First-principles data

When ScZrAu2Si2 [P-6m2] is calculated with DFT (r2SCAN), the atomic volume is 17.5 Å3/atom.
When Ruddlesden–Popper Sr3V2O7 is calculated with DFT (r2SCAN), the atomic volume is 12.4 Å3/atom.